Calculated properties

hybrid DFT (HSE06) run on Sc2Hg2Ag2TeS5 (P1) finished: density = 5.236 g/cm3, average nearest-neighbour interatomic distance = 2.500 angstrom, a-axis lattice constant = 7.239 angstrom, lattice constant b = 7.264 angstrom, lattice constant c = 7.305 angstrom, mean distance between the silver site and the 4 closest atoms = 2.640 angstrom